Simulation summary

[harmonic transition-state theory on optB88-vdW//rev-vdW-DF2] the reaction CH3C(O)CHC(CH2)O* → CH3C(O)CHCCH2* + O* on Al/Ir-terminated IrAl(110) (remark: the same calculation in rev-vdW-DF2 missed its lab check on barriers): log10(k1/s⁻¹), forward step, T = 200 °C = 3.4, log10(k1/s⁻¹), forward step, T = 300 °C = 5.1, log10(k1/s⁻¹), forward step, T = 400 °C = 6.3, log10 of the reverse reaction rate per site in s⁻¹ at unit coverages and 300 °C = 3.3
[rev-vdW-DF2] a 4-atom Cu cluster on Si0.5Ge0.5(100)-(2×1), with one H on each dimer atom, lowest form found, unreacted with the surface (remark: the same calculation in r2SCAN+rVV10 missed its lab check; rests on an intact structure that is metastable against reacting with the surface; the flat form isn't level): energy per atom relative to the bulk metal = 1.25 eV, per-atom atomization energy of the supported cluster, to free atoms and the bare surface = 2.35 eV, energy cost of dividing into two surface-bound clusters with 2 and 2 atoms = 0.66 eV
[PBEsol] Cu (Fm-3m), Mn impurity on the (111) surface, 12.4 Å terraces separated by type-A steps on unreconstructed (557), with one Mn atom adsorbed in a threefold fcc terrace hollow for every 7.6 Å of step: atomic magnetic moment of manganese = 4.2 μB
[r2SCAN+rVV10] hydroxylated monoclinic HfO2(-111) surface (2.3 terminal OH/nm², 2.3 bridging OH/nm²), C atom (bonded to 3 H and C; one of 2 alike) of intact adsorbed acetone, θ = 0.76 nm⁻² (remark: a bond of the surface opens): d(C–H) = 1.09 Å, C–C bond length = 1.52 Å, height above the topmost non-hydrogen atom of the adsorbate-free surface = 1.6 Å